crystal & space group & system & functional & remark & E$_{surf}$ [J/m2] \\
\hline
Cs$_2$Na$_2$SnSi$_{11}$As$_{10}$P$_2$ & No. 6 & (001) facet & r²SCAN & may be polar & 0.31 \\